PBE+D3(BJ) run on ordered Hf0.5Zr0.5SSe (space group #156), +1.2% biaxial strain parallel to (0001) finished: atomic volume = 23.4 Å³ per atom